Simulation summary

formula & symmetry & system & theory & remark & ω$_{max}$(Γ) [cm⁻¹] \\
\hline
Al7As2Sb5 & R3m & +1% uniaxial strain along [11-20] & PET-OMAD-S (machine-learned potential) & without LO-TO splitting & 350 \\
Pt$_{4}$S$_{3}$Se$_{5}$ & No. 156 & biaxially strained by +3% in the (0001) plane, cell otherwise fixed & rVV10 & without LO-TO splitting & 276 \\
Al2Ga2P2BiSb & Pmm2 & - & LDA & without LO-TO splitting & 397 \\
Ta$_{2}$GaB & No. 160 & - & PBEsol & without LO-TO splitting & 710 \\